Simulation summary

When the (1 0 0) facet of Pt2ThB2C (space group I4/mmm, no. 139) (7.6 Å film) is calculated with DFT (r2SCAN), the surface energy is 2.16 J/m2.
We ran WC on the (1 1 0) facet of Bi3Sn2Au4 (space group C2/m, no. 12) (7.9 Å film) (remark: doubtful: it includes the strain energy of another functional's geometry) and found that its surface energy is 0.54 J/m2.
We ran DFT (LDA) on the (0 0 1) facet of InAu3Sb2 (space group I4/mmm, no. 139) (8.6 Å film) (remark: doubtful: it includes the strain energy of another functional's geometry) and found that its surface energy is 0.52 J/m2.
We ran BLYP on the (1 0 0) facet of CoIr2Ru (space group I4/mmm, no. 139) (3.7 Å film) (remark: doubtful: it includes the strain energy of another functional's geometry) and found that its surface energy is 2.34 J/m2.
When the (1 1 0) facet of ZnCaBaAs2 (space group Cmc21, no. 36) (8.4 Å film) is calculated with PET-MAD-S 1.6 (machine-learned potential), the surface energy is 0.88 J/m2.
When the (110) surface of Ba2CdAsBi (space group Cmc21) (13.7 Å film) is calculated with DFT-PBEsol, the surface energy is 0.65 J/m2.
When the (11-20) surface of YFeGe2 (space group R-3m) (6.0 Å film) is calculated with MACE-MPA-0 (machine-learned potential) (remark: not the ground state), the surface energy is 1.18 J/m2.
When the (1 0 1) facet of Sn4AuNi (space group P4/mmm, no. 123) (7.4 Å film) is calculated with PET-OMat-S (machine-learned potential), the surface energy is 0.38 J/m2.
We ran r2SCAN+SOC on the (100) surface of ZrNi2Al5 (space group I4/mmm) (8.0 Å film) (remark: doubtful: it includes the strain energy of another functional's geometry) and found that its surface energy is 1.91 J/m2.
We ran DFT (r2SCAN) on the (0 1 0) facet of Zn2CdO3 (space group Cc, no. 9) (5.0 Å film) and found that its surface energy is 1.07 J/m2.
We ran hybrid DFT (HSE06) on the (100) surface of Sr3Cr2O8 (space group C2) (4.3 Å film) (remark: doubtful: it includes the strain energy of another functional's geometry) and found that its surface energy is 0.75 J/m2.
When the (100) surface of YRu2CP (space group Cmcm) (7.5 Å film) is calculated with hybrid DFT (HSE06) (remark: doubtful: it includes the strain energy of another functional's geometry), the surface energy is 2.27 J/m2.
We ran DFT (r2SCAN) on the (1 0 0) facet of Ni5ZrB2 (space group Immm, no. 71) (5.1 Å film) and found that its surface energy is 2.68 J/m2.
When the (0 0 1) facet of Cu2Ba3Si4 (space group C2/m, no. 12) (8.7 Å film) is calculated with DFT-PBEsol, the surface energy is 0.90 J/m2.
We ran HSE12 on the (1 0 0) facet of GaNa3I4 (space group I4/mmm, no. 139) (6.4 Å film) (remark: doubtful: it includes the strain energy of another functional's geometry) and found that its surface energy is 0.08 J/m2.
We ran MACE-MPA-0 (machine-learned potential) on the (1 1 0) facet of AuLa2P2O (space group C2/m, no. 12) (4.0 Å film) and found that its surface energy is 0.92 J/m2.